Simulation summary

crystal & symmetry & system & method & remark & result \\
\hline
BeZnSeTe & Pmm2, #25 & - & DFT (PBEsol) & without LO-TO splitting & highest zone-center phonon 489 cm⁻¹ \\
KSbS$_2$ & C2/c, #15 & under uniaxial strain of +1.5% in the [010] direction, other dimensions fixed & DFT (PBEsol) & - & energy relative to the unstrained cell 0.358 meV/atom; uniaxial stress, positive in tension 0.264 GPa \\
WV3S6Te2 & P3m1 & - & MS0 & doubtful: it includes the strain energy of another functional's geometry & formation energy -0.7 eV per atom \\
Y$_3$Ru$_2$In & P4/mmm, #123 & biaxially strained by +1% in the (110) plane & DFT (PBEsol) & - & density of states within about 0.2 eV of the Fermi level 0.535 states/eV per atom; energy relative to the unstrained cell 1.631 meV/atom; mean in-plane stress, positive in tension 1.219 GPa \\